tetragonal Mo5GeB2 (space group I4/mcm) by r2SCAN+rVV10 → formation enthalpy -0.33 eV per atom
trigonal Na2BaTe2 (space group P-3m1) by r2SCAN+rVV10 → formation enthalpy -1.50 eV per atom
orthorhombic Hg2GeO4 (space group Fddd) by HSE06 hybrid DFT → theoretical bandgap 2.29 eV
Bi2ZnTiO6 (space group I4mm) by rev-vdW-DF2 → volume 13.5 Å3/atom
cubic Sc2Mg2Rh7P6 (111) surface (space group Pn-3m) by RPBE → ΔE_C (RPBE) 2.85 eV, DFT-RPBE CH3 adsorption energy 0.76 eV, ΔE_C* − ΔE_CH3* from RPBE 2.09 eV
La2Ru2Al (space group C2/c) by r2SCAN meta-GGA → density 7.56 g/cc, crystal binding energy relative to isolated atoms 5.24 eV per atom, electronic density of states at the Fermi level N(E_F) 0.389 per eV per atom
trigonal Ni2InGa2 (space group P-3m1) by r2SCAN meta-GGA → density 8.29 g/cc, decomposition energy ΔE_d (compound minus competing phases) 10 meV atom⁻¹, crystal binding energy relative to isolated atoms 3.83 eV per atom, electronic density of states at the Fermi level N(E_F) 0.27 per eV per atom
orthorhombic CuNb3PS4 (space group Pmm2) by r2SCAN meta-GGA → formation enthalpy -1.07 eV per atom
tetragonal Na3MoO4Cl (space group P4/nmm) by r2SCAN+U → density 2.98 g/cc, decomposition energy ΔE_d (compound minus competing phases) 2 meV atom⁻¹
NbN/1.4 nm HfO2/0.87 nm SiO2 gate stack (oxygen plane: 3 N, contact plane: 4 Hf, 2nd plane: 1 B) by PBEsol interface lineup with HSE06 oxide band edges → effective work function (EWF) 3.78 eV
H2N–Si–Si(O)–Cl dimers by Quantum ESPRESSO (PBE, equivalent core) → ΔBE(N 1s) -0.18 eV, ΔE_B(Si 2p) of the left atom 0.49 eV, ΔBE(Si 2p, right atom) 1.26 eV
rhombohedral TiGeO3 (space group R-3) by rev-vdW-DF2 → theoretical monolayer E_g,dir − E_g 0.29 eV, depth of the highest occupied state below the vacuum level in an isolated layer 5.93 eV, vacuum level offset ΔE_vac between the two sides of an isolated layer 0.00 eV, theoretical E_g(monolayer) − E_g(bulk) 0.64 eV, total magnetic moment per area of an isolated single layer 0 μB per nm²
WS2 with a WSe2 content of 50% and niobium doping of 10^19.6 cm⁻³, for a growth temperature of 1050 °C and an anion share of 0.7 by our DFT code (r2SCAN) → log10 of the hole concentration in cm⁻³ 19.31, acceptor energy level 0.0960 eV, log10 dopant solubility [cm^-3] 20.93, supersaturation of the dopant -0.804 eV
NiS2 (space group C2/c), (112) surface, no spin by r2SCAN+rVV10 → electron work function 5.22 eV
[Rh2(fum)₂(tz)] (fum = fumarate, tz = tetrazine) by r2SCAN-D4 → binding energy E_b of adsorbed CF4 23.7 kJ mol⁻¹, density 1.13 g/cc, diameter of the largest included sphere (D_i) 6.94 Å, D_f 5.3 Å
rhombohedral CsZr4N5 (space group R-3m) by r2SCAN+rVV10 → net magnetic moment μ 0.00 μB per atom
rhombohedral BaTiF6 (space group R-3m) by DFT-LDA → density 4.67 g/cc
simulated Ga3InSb4 by VASP (HSE06, coarse mesh) → bimolecular recombination coefficient B 0.522 10⁻¹⁰ cm³/s, log10(direct Auger coefficient C_p) -26.95 cm⁶/s, min(E_X, E_L) − E_Γ 0.351 eV
gasparite-(La) (LaAsO4) by r2SCAN+rVV10 → theoretical bandgap 5.13 eV
AuIn2 (C1) (In richness: 0.7) by VASP (PBEsol) → {100} facet exposure percentage 13.6 %, average work function 4.18 eV, work function spread 17 meV, average surface stress f 0.679 N/m
tetragonal Th2Au (space group I4/mcm) by r2SCAN meta-GGA → theoretical bandgap 0.00 eV; vs measured: band gap = 0 eV (a metal, no gap)
MgZnCd2Se4/GaInAs2 heterostructure with a cation-first interface and +1.1% strain in GaInAs2 by HSE06 with PBE spin-orbit shift and PBE potential alignment (remark: positive if it keeps its carrier in the second material) → ΔE_v 1.52 eV
1.15 µm of AlGaAs2, doped to 1e15 cm⁻³ by VASP (PBE) → reverse breakdown voltage V_BR 37.2 V, log10 of the tunneling current density at breakdown -9.35 A/cm², drift velocity of electrons at breakdown 0.591 10⁷ cm/s, field at which the hole impact ionization coefficient reaches 10⁴ cm⁻¹ 0.347 MV/cm
ThW2O8 (space group I4/m) by r2SCAN meta-GGA → largest principal effective mass of holes 15.66 m₀, energy separation between the highest and second-highest valence bands at the VBM k-point 0.40 eV, minimum energy separation to the next conduction band for states near the CBM 0.00 eV, smallest energy separation to the next band among states near the valence band maximum 0.13 eV